First-principles data

Calculations on the Mo-Re compound Mo5Re3 (P-4m2, no. 115) with isotropic Eliashberg theory in PBEsol yield a superconducting T_c within the isotropic approximation to Eliashberg theory of 16.0 K.

Calculations on InBr2 (indium bromide) (Pnna, no. 52) with r2SCAN+rVV10 yield a mass density of 4.40 g/cm3, an energy relative to competing phases of 29 meV atom⁻¹ and an atomization energy per atom of 2.76 eV/atom. Measurements on it find a density of 4.22 g/cm³ (orthorhombic, 298 K).

With vdW-DF-cx, we obtain for SrSeBr (P21/c) a mass density of 4.90 g/cm3 and an energy relative to competing phases of -4 meV atom⁻¹.

Calculations on Hg5Cl4 (C2/m) with hybrid DFT (HSE06) yield a theoretical minimum direct band gap of 2.80 eV.

Calculations on CsErCdTe3 (cesium erbium cadmium telluride) (Cmcm, no. 63) with DFT (r2SCAN) yield a formation enthalpy of -1.29 eV/atom.

With DFT (PBE), we obtain for CdBr2Cl4 (P2/m) a formation enthalpy of -0.48 eV/atom.

Calculations on PtO2 (platinum oxide) (C2/m, no. 12) with hybrid DFT (HSE06) yield a theoretical minimum direct band gap of 2.48 eV.

With the Bethe-Salpeter equation (on r2SCAN's bands, from G0W0's gap), we obtain for N2 Si1 Sr1 (P21/c, no. 14) (gap: G0W0) a theoretical lowest dipole-allowed excitonic transition energy (using the G_0W_0 gap) of 4.62 eV.

With DFT (r2SCAN), we obtain for Ge1 Li2 Mg1 S4 (Pmn21, no. 31) an electronic contribution to the dielectric constant of 4.08, a frequency of the lowest-lying optic mode at the zone centre of 73 cm-1, a highest Γ-point phonon frequency including LO–TO splitting of 452 cm-1 and an average frequency ω_avg of the polar lattice vibrations of 277 cm-1.

Calculations on the Hf-Re-Co compound Hf2Re3Co (R-3m, no. 166) with DFT (r2SCAN) yield a volume per atom of 16.3 Å^3/atom.

Calculations on BaSrNb2O7 (Cmc21) with DFT (r2SCAN) yield a volume per atom of 14.5 Å^3/atom.

Calculations on B6 O12 Rb1 Sb1 (R-3c, no. 167) with r2SCAN+rVV10 yield a net magnetic moment μ of 0.00 Bohr magnetons per atom.

With rev-vdW-DF2, we obtain for TlCl (thallium chloride) (Cmcm, no. 63) a mass density of 6.55 g/cm3 and an energy relative to competing phases of -184 meV atom⁻¹. In the lab, TlCl (cubic, Pm-3m) shows a density of 7.004 g/cm³.

Calculations on RaMg(CO3)2 (R-3m) with hybrid DFT (HSE06) yield a theoretical bandgap of 6.14 eV.

Calculations on SrCaBeN2 (strontium calcium beryllium nitride) (P4/mmm, no. 123) with DFT (r2SCAN) yield a theoretical Kane parameter E_p for the transition across the lowest direct bandgap of 0.00 eV.

Calculations on Sc2OS (P63/mmc) with a learned potential, which relaxed it where DFT didn't yield a MLIP-optimized volume of 13.90 Å^3/atom, a formation energy E_f from a purely MLIP-based relaxation of -2.522 eV/atom and a MLIP hull distance at the MLIP-optimized geometry of 176 meV atom⁻¹.

Calculations on NaAlF4 (P21/m) with HSE06, on the structure from r2SCAN yield a HSE06 electronic dielectric constant of 1.86.

With r2SCAN+rVV10, we obtain for Na2Sr2O3 (sodium strontium oxide) (R-3m, no. 166) a mass density of 4.13 g/cm3, an energy relative to competing phases of 16 meV atom⁻¹ and an atomization energy per atom of 4.42 eV/atom.

With DFT (r2SCAN), we obtain for Fe2B3 (iron boride) (P63/mmc, no. 194) a volume per atom of 7.7 Å^3/atom.

Calculations on Ag1 La1 O1 Te1 (P4/nmm, no. 129) with DFT (r2SCAN) yield a theoretical Kane parameter E_p for the transition across the lowest direct bandgap of 3.62 eV and a theoretical absorption onset offset E_onset − E_g of 0.10 eV.

With DFT (r2SCAN), we obtain for CsF3 (Pa-3) a formation enthalpy of -1.55 eV/atom.

With DFT (r2SCAN), we obtain for NaFe2Al6Si3 (P6/mmm) a mass density of 3.30 g/cm3, an energy relative to competing phases of 10 meV atom⁻¹, an atomization energy per atom of 4.02 eV/atom and a density of states at the Fermi energy of 0.18 per eV per atom.

Calculations on SrV2O6 (strontium vanadium oxide) (C2/m, no. 12) with r2SCAN, under hydrostatic pressure yield a bulk modulus B under hydrostatic conditions of 14 GPa.

Calculations on Pb2HfO4 (Fmm2) with DFT (LDA) yield a volume per atom of 15.2 Å^3/atom.